Computed values

According to rVV10, Ge4SeS3 (R3m) has a transverse speed of sound in a polycrystal of 2.295 km/s and an elastic Debye temperature of 268.3 K.
At the PW91 level, a (10-10) film of MnZnTe2 (about 11 Å thick, with S for the outermost Te) shows a net magnetic moment of 1.1 μB/atom.